{"compound": "CoAsS", "space_group": "P213, no. 198", "method": "PET-OMat-S (machine-learned potential)", "energy difference ΔE with respect to the Pca21 phase [meV atom⁻¹]": 6.47}
{"compound": "orthorhombic BeSiN2", "space_group": "Pna21", "method": "r2SCAN", "energy difference ΔE with respect to the Pca21 phase [meV atom⁻¹]": -110.8}
{"compound": "CoPS", "space_group": "P21/c", "method": "mBEEF", "remark": "doubtful: it includes the strain energy of another functional's geometry", "energy difference ΔE with respect to the Pca21 phase [meV atom⁻¹]": -7.83}